Calculated properties

monoclinic ZnAs2 (carriers: electrons, level: amset, length: 16, thickness: 5, oxide: 1, gates: 2, supply: 0.7, off: -8) was studied in r2SCAN meta-GGA, where its μ_n along the channel equals 2060 cm²/(V s) and its 1/τ_POP of channel electrons equals 8.1 per ps.